Simulation summary

When Ru(CO)5 adsorbed on Ru(0001) precovered with 10.1 H per nm² (1.59 nm² cell) is calculated with optB88-vdW//rev-vdW-DF2 (remark: the same calculation in rev-vdW-DF2 missed its lab check on clean surfaces; a ligand is bound by another atom than usual; an adsorbed state may be short-lived; it may split as it lands; the search may have missed a lower arrangement of the layer), the adsorption energy (negative if bound) is -3.62 eV.
When Al(OMe)3 adsorbed on hydroxylated α-Al2O3(0001), with 15.3 bridging OH per nm² (0.73 intact molecules per nm²) is calculated with HSE06-D3//r²SCAN+rVV10 (remark: not checked against measurements; counts from the monomer, though the vapour can be largely dimers), the adsorption energy (negative if bound) is -2.77 eV.
When TaF<sub>5</sub> on the bare p(2×2)-reconstructed Si(100) surface with buckled dimers (0.85 intact molecules per nm²) is calculated with RPBE-D3//r²SCAN+rVV10 (remark: the same calculation in r2SCAN+rVV10 missed its lab check; partly dissociated, with a bond stretched by over 18%; counts from the monomer, though the vapour can be largely dimers), the adsorption energy (negative if bound) is -1.29 eV.
When tBuOH adsorbed on bare NiSi(010), in the setting Pnma, whose b is the shortest axis (0.89 intact molecules per nm²) is calculated with vdW-DF2 (remark: not checked against measurements; the thin slab distorts; the surface is metastable, as it has a lower form), the adsorption energy (negative if bound) is -0.72 eV.
When thiophene adsorbed on bare Mo(110) (0.89 intact molecules per nm²) is calculated with rev-vdW-DF2 (remark: the same calculation in r2SCAN+rVV10 missed its lab check; at best metastable, as a reacted form is lower in r2SCAN+rVV10), the adsorption energy (negative if bound) is -2.64 eV.
We ran r²SCAN+rVV10 on SiH4 adsorbed on GaAs(110), with one OH on each top Ga and one H on each top As (coverage 0.74 per nm², intact) (remark: not checked against measurements; the surface is metastable, as it has a lower form) and found that its adsorption energy (negative if bound) is -0.24 eV.
We ran RPBE//rev-vdW-DF2 on MoO2 adsorbed on Mo/Si-terminated tetragonal MoSi2(110) (remark: the same calculation in rev-vdW-DF2 missed its lab check) and found that its adsorption energy (negative if bound) is -4.22 eV and its formation energy (against Mo(s), H2O(g) and H2(g)) is -0.63 eV.
We ran ωB97M-V//r²SCAN+rVV10 on WF<sub>6</sub> bound to hydroxylated bixbyite-phase Y<sub>2</sub>O<sub>3</sub>(111), areal density of bridging OH 3.1/nm² (0.52 intact molecules per nm²) (remark: not checked against measurements; a bond of the surface opens) and found that its adsorption energy (negative if bound) is -3.61 eV.
We ran r²SCAN+rVV10//rev-vdW-DF2 on cyclopentadiene (C5H6) on the mixed Al/Sc termination of Al<sub>3</sub>Sc(111) (remark: the same calculation in rev-vdW-DF2 missed its lab check) and found that its adsorption energy (negative if bound) is -1.31 eV and its formation energy (against CH4(g) and H2(g)) is 5.45 eV.
We ran HSE06-D3//r²SCAN+rVV10 on POCl<sub>3</sub> adsorbed on the α-cristobalite SiO<sub>2</sub> (101) surface (4.9 single silanols nm⁻²) (0.61 intact molecules per nm²) (remark: the same calculation in r2SCAN+rVV10 missed its lab check) and found that its adsorption energy (negative if bound) is -0.78 eV.
We ran rev-vdW-DF2 on AlCl3 adsorbed on Al/Ir-terminated IrAl(110) (remark: this method missed its lab check) and found that its adsorption energy (negative if bound) is -2.08 eV and its formation energy (against Al(s), HCl(g) and H2(g)) is -5.08 eV.
We ran RPBE//rev-vdW-DF2 on SiH2Cl2 adsorbed on W(110) (remark: the same calculation in rev-vdW-DF2 missed its lab check; some starts fell apart, so it may be short-lived) and found that its adsorption energy (negative if bound) is -1.83 eV and its formation energy (against HCl(g), SiH4(g) and H2(g)) is -3.26 eV.